Within B3LYP-D4/C-PCM, the aqueous cleavage of the Si-H bond of Si(SiH3)(PH2)(OH)-H (a cluster model of silicon with phosphorus) by F⁻ (3 further explicit waters, etchant at 1 mol/L, associative path) (remark: this method missed its lab check; rough, as its top isn't a saddle) is found to have a Gibbs energy rise at 25 °C (between the two points that set ωB97M-V's barrier) of 103.3 kJ/mol.
a free pair of neutral lithium and rhodium atoms (lowest-lying electronic state obtained) was studied in scalar-relativistic r2SCAN, where its highest occupied orbital energy (0.8 Å apart) equals -5.61 eV, its highest occupied orbital energy (0.9 Å apart) equals -5.21 eV, its highest occupied orbital energy (1 Å apart) equals -4.78 eV, its highest occupied orbital energy (1.1 Å apart) equals -4.36 eV, its highest occupied orbital energy (1.2 Å apart) equals -4.00 eV and its highest occupied orbital energy (1.3 Å apart) equals -3.67 eV.
Within r2SCAN-D4//ωB97X-D3(BJ), the gas-phase dissociation SnH3(OiPr) → SnH3 + OiPr (remark: not checked against measurements) is found to have a bond dissociation energy at 0 K of 3.10 eV.
polar Pca2₁ HfO2 containing Pb on 9.38% of cation sites together with compensating O-site vacancies on 4.69% of O sites (cell and ions relaxed to zero stress, single Hf29Pb3O61 SQS cell, single-domain state, 1 along the long axis, 3 along P measured from the fluorite phase) was studied in r2SCAN+rVV10 (remark: not checked against measurements), where its piezoelectric constant d33 equals -2.0 pm/V, its piezoelectric constant d31 equals -4.4 pm/V, its piezoelectric constant d32 equals -4.7 pm/V, its piezoelectric constant d15 equals -4.4 pm/V, its piezoelectric constant d24 equals 6.0 pm/V and its piezoelectric constant d33,f of a clamped film (along c) equals -4.51 pm/V.